First-principles data

We ran MACE-MPA-0 (machine-learned potential) on monoclinic SnPb₂SiO₈ in P2/m and found that its formation energy is -1.5 eV per atom.
We ran WC on monoclinic ZnAgGaTe₃ in Cm (remark: doubtful: it includes the strain energy of another functional's geometry) and found that its formation energy is -0.3 eV per atom.
When trigonal CaInAlF₆ in P312 is calculated with PET-MAD-S 1.6 (machine-learned potential), the formation energy is -3.5 eV per atom.
We ran DFT-PBEsol on tetragonal Ag₆S₂Se in I4/mmm and found that its formation energy is 0.0 eV per atom.
When trigonal YSc₃C₂Te₂ in P3m1 is calculated with SCAN+rVV10 (remark: doubtful: it includes the strain energy of another functional's geometry), the formation energy is -1.0 eV per atom.
When NbWTiC3 in Cm is calculated with PET-OMAD-S (machine-learned potential), the formation energy is -0.3 eV per atom.
We ran DFT-HSE06 on Ca2Si3 in Immm and found that its formation energy is -0.3 eV per atom.
We ran DFT-PBEsol on monoclinic PbH₄O₂BrCl in Cm and found that its formation energy is -1.1 eV per atom.
We ran DFT-HSE06 on trigonal Ta₄VC₂N₃ in P3m1 and found that its formation energy is -0.9 eV per atom.
When hexagonal VTaCN in P6̄m2 is calculated with BLYP, the formation energy is -0.8 eV per atom.
We ran DFT-r2SCAN on W2TiC3 in Cm and found that its formation energy is -0.2 eV per atom.
We ran WC on Ba3SSe2 in C2/c (remark: doubtful: it includes the strain energy of another functional's geometry) and found that its formation energy is -2.2 eV per atom.
We ran DFT (LDA) on tetragonal Fe₂Ni₃Au in P4/mmm (remark: doubtful: it includes the strain energy of another functional's geometry) and found that its formation energy is 0.1 eV per atom.
When hexagonal ZrTiGe in P6̄2m is calculated with PET-OMat-S (machine-learned potential), the formation energy is -0.7 eV per atom.
When BaMgTe2 in Cmcm is calculated with DFT-r2SCAN, the formation energy is -1.5 eV per atom.
We ran DFT-PBEsol on dolomite CaMgC₂O₆ and found that its formation energy is -2.2 eV per atom. When it is measured, the formation enthalpy is -2326.3 kJ/mol, or -2.411 eV/atom (dolomite, 298 K).
When tetragonal NbMo₄Pt₂Al in P4̄m2 is calculated with DFT-PBEsol, the formation energy is -0.2 eV per atom.
We ran PET-OMAD-S+D3(BJ) (machine-learned potential) on CuInSnS4 in I-4 and found that its formation energy is -0.5 eV per atom.
We ran WC on tetragonal RbAuS₂ in P4/mbm and found that its formation energy is -0.7 eV per atom.
We ran MS-B86bl on monoclinic Zr₆Ni₂ON in C2/m and found that its formation energy is -1.1 eV per atom.
We ran r2SCAN+D3(BJ)-ATM on Mg2CdZnTe4 in Pmm2 and found that its formation energy is -0.8 eV per atom.
When rhombohedral Mg₃ZnS₂Te₂ in R3m is calculated with DFT (LDA) (remark: doubtful: it includes the strain energy of another functional's geometry), the formation energy is -1.0 eV per atom.
We ran DFT-PBEsol on PtZnC4N4 in P42/mcm and found that its formation energy is 0.2 eV per atom.
When cubic ScRhCd₄ in F4̄3m is calculated with DFT-HSE06, the formation energy is -0.2 eV per atom.
We ran DFT-HSE06 on Ga2AlPBi2 in I-4m2 (remark: doubtful: it includes the strain energy of another functional's geometry) and found that its formation energy is -0.1 eV per atom.
We ran DFT-r2SCAN on La2Ge2Te in R-3m and found that its formation energy is -1.2 eV per atom.
We ran optB88-vdW on orthorhombic AgCuIn₂Bi₂ in F222 and found that its formation energy is 0.1 eV per atom.
When Cd5Se2Te3 in R3m is calculated with DFT-PBEsol, the formation energy is -0.4 eV per atom.
We ran MS1 on tetragonal Y₂PdAg in P4/mmm and found that its formation energy is -0.7 eV per atom.
When orthorhombic Hf₂ZrWN₄ in Pmm2 is calculated with PET-MAD-S 1.6 (machine-learned potential), the formation energy is -1.5 eV per atom.
We ran r2SCAN+D4+SOC on triclinic AgCuIn₂SeSTe₂ in P1 and found that its formation energy is -0.4 eV per atom.
When B7P2As3Sb2 in R3m is calculated with DFT (LDA) (remark: doubtful: it includes the strain energy of another functional's geometry), the formation energy is 0.1 eV per atom.